crystal  symmetry  system  functional  remark  result
Ir5Pt  No. 123  (1 0 1) facet, 10.6 Å thin film  DFT-HSE06  -  average DOS within approximately ±0.2 eV of the Fermi level 0.781 states/eV per atom
Ca2AlF8  -  film, in (100) orientation,, approximately 13 Å thick, indexed in the ordered unit cell, with Sr on the outermost Ca sites  SG4  -  average DOS within approximately ±0.2 eV of the Fermi level 1.021 states/eV per atom
ThPtAl  No. 189  (10-10) facet, 18.7 Å thin film  DFT-HSE06  -  average DOS within approximately ±0.2 eV of the Fermi level 0.408 states/eV per atom
La5NS4  R-3m  (11-20) surface, 7.9 Å film  HISS  -  average DOS within approximately ±0.2 eV of the Fermi level 0.487 states/eV per atom
SrRhZnIn  No. 160  -  optPBE-vdW  -  average DOS within approximately ±0.2 eV of the Fermi level 0.674 states/eV per atom; avg. Fermi velocity vF 3.495 10⁵ m/s
NiIn6Bi2  No. 189  -  HISS  doubtful  average DOS within approximately ±0.2 eV of the Fermi level 0.329 states/eV per atom
Hf3Pt2NiAl3  No. 189  (10-10) facet, 18.3 Å thin film  optPBE-vdW  doubtful  average DOS within approximately ±0.2 eV of the Fermi level 0.482 states/eV per atom
ScTiGe4  -  film, in (010) orientation,, approximately 9 Å thick, indexed in the ordered unit cell, with Y on the outermost Sc sites  DFT-PBEsol  -  average DOS within approximately ±0.2 eV of the Fermi level 0.600 states/eV per atom; spin polarization near the Fermi level -5.11 %; maximum spin magnetic moment on a single atom 0.154 μ_B
Nb2GaC MAX phase  P63/mmc  (11-20) surface, 4.7 Å film  optPBE-vdW  -  average DOS within approximately ±0.2 eV of the Fermi level 0.513 states/eV per atom
Sc2Co3Al  No. 194  (10-10) facet, 8.7 Å thin film  DFT-r2SCAN  doubtful  average DOS within approximately ±0.2 eV of the Fermi level 0.760 states/eV per atom; spin polarization near the Fermi level -23.09 %
Au2Sb  No. 194  -  rev-vdW-DF2  -  average DOS within approximately ±0.2 eV of the Fermi level 0.334 states/eV per atom
V3W3Cr2  -  film, in (010) orientation,, approximately 8 Å in thickness, {110}-oriented with respect to the parent tetragonal axes  EV93  -  average DOS within approximately ±0.2 eV of the Fermi level 0.802 states/eV per atom
ordered Ca2AgIn0.5Ga0.5  No. 166  -  DFT-PBEsol  -  average DOS within approximately ±0.2 eV of the Fermi level 0.612 states/eV per atom; Voigt–Reuss–Hill shear modulus 20.19 GPa; isotropic Young's modulus in the Voigt–Reuss–Hill (VRH) scheme 52.22 GPa; C11 78.91 GPa; C12 28.49 GPa; C13 18.37 GPa
Zr5Ti4Ir4  No. 87  (1 0 1) facet, 11.9 Å thin film  MS1  -  average DOS within approximately ±0.2 eV of the Fermi level 1.030 states/eV per atom
YbIr  -  film, in (110) orientation,, roughly 12 Å in thickness, outermost Ir sites occupied by Pd  r²SCAN+SOC  -  average DOS within approximately ±0.2 eV of the Fermi level 0.463 states/eV per atom
Y4ScCu5  No. 123  -  DFT-PBEsol  -  average DOS within approximately ±0.2 eV of the Fermi level 0.614 states/eV per atom
Ag7Cu  No. 123  -  DFT-r2SCAN  -  average DOS within approximately ±0.2 eV of the Fermi level 0.265 states/eV per atom
LiRuO3  No. 167  (11-20) facet, 10.1 Å thin film  DFT-r2SCAN  -  average DOS within approximately ±0.2 eV of the Fermi level 0.357 states/eV per atom
CuClI  P-1  (100) surface, 16.2 Å film  DFT-r2SCAN  -  average DOS within approximately ±0.2 eV of the Fermi level 0.901 states/eV per atom
Hf4Fe  I4/m  (100) surface, 3.8 Å film  r²SCAN+rVV10  -  average DOS within approximately ±0.2 eV of the Fermi level 0.786 states/eV per atom; spin polarization near the Fermi level -31.64 %; maximum spin magnetic moment on a single atom 2.791 μ_B
Sc2ZrN3  No. 71  (0 0 1) facet, 4.8 Å thin film  r²SCAN+D3(BJ)  -  average DOS within approximately ±0.2 eV of the Fermi level 0.344 states/eV per atom
ScCu4P2  No. 166  (11-20) facet, 3.9 Å thin film  DFT-r2SCAN  -  average DOS within approximately ±0.2 eV of the Fermi level 0.478 states/eV per atom
CaAl4  No. 139  (1 0 0) facet, 4.3 Å thin film  DFT-HSE06  doubtful  average DOS within approximately ±0.2 eV of the Fermi level 0.416 states/eV per atom
Ti2Te3  No. 12  (0 1 0) facet, 5.6 Å thin film  TM  -  average DOS within approximately ±0.2 eV of the Fermi level 0.632 states/eV per atom